Simulation summary

trigonal Br6CaCsSb (11-20) [P312, trigonal], slab thickness = 11.0 Å; r2SCAN; theoretical band gap 2.88 eV
tetragonal Al3NbRh2 (110) [P4/mmm, tetragonal], slab thickness = 4.2 Å; PET-OMat-S (machine-learned potential); specific surface energy 1.70 J m-2
monoclinic Al4Cu4Mo3 [Cm, monoclinic], Au(Cu) (site 4 of 4), 1/12 substitution; r2SCAN; cell parameter a 9.086 angstrom; length of lattice vector b 3.674 angstrom; cell parameter along the c axis 9.659 angstrom; avg. dopant–NN distance (11 neighbors) 2.688 angstrom; relative variation of the volume per atom 1.335 %
Nb2C, (010) film, about 8 Å thick, with V for the outermost Nb; HSE06 (remark: doubtful); work function 3.76 eV
tetragonal BaS4Sr3 [P4/mmm, tetragonal]; PBEsol; E_f -2.18 eV atom⁻¹
monoclinic O6Si2W [C2/c, monoclinic], Nb(W), 1/4 substitution; HSE06 (remark: doubtful: a missing or small moment may come from starting with too little spin, or none); theoretical energy of the lowest unoccupied state relative to the highest occupied state 0.000 eV
tetragonal NbO4W (110) [I41md, tetragonal], slab thickness = 9.8 Å; PBEsol; specific surface energy 1.33 J m-2
monoclinic lanthanum tantalate, Cd(Ta), 1/4 substitution; r2SCAN; substitutional energy 12.31 eV
hexagonal NiSiTa [P-62m, hexagonal], neutral V(Ni), supercell size: 27 atoms, reference: pure elements; PBEsol; energy of formation 2.28 eV
cubic Pt12W [Im-3, cubic]; EAM (force field); longitudinal sound velocity v_l (polycrystalline) 3.823 km/s; shear sound speed (polycrystalline) 1.583 km/s; Debye temperature Θ_D from the average sound velocity 210.8 K
tetragonal LiN2U (001) [I41/amd, tetragonal], slab thickness = 13.8 Å; LDA; theoretical band gap 0.00 eV
monoclinic HgPoSe2 [C2/m, monoclinic], isolated sheet, 4 monolayers; rVV10; cleavage energy E_cl 0.60 J m-2